First-principles data

When a neutral native Ta interstitial in Ba3TaSn2O9 in P4/mmm, tetragonal (30-atom cell, from the pure elements) is calculated with r2SCAN, the energy of formation is 5.0 eV.
When a neutral Br vacancy in La5Sb3Br in P63/mcm, hexagonal (36-atom cell, from the pure elements) is calculated with PBEsol, the energy of formation is 3.3 eV.